First-principles data

PW6B95-D3(BJ)//ωB97X-D3(BJ) predicts that the gas-phase ligand exchange WH2Cp2 + AlCl3 → WHCp2Cl + AlHCl2 (remark: not checked against measurements) has a heat of reaction ΔH at 298 K of 75.0 kJ/mol.